Computed values

Formula; Space group; Functional; Remark; ω_max(Γ) [cm-1]
SrCaHgP2; Cmc21, #36; GGA-PBEsol; without LO-TO splitting; 281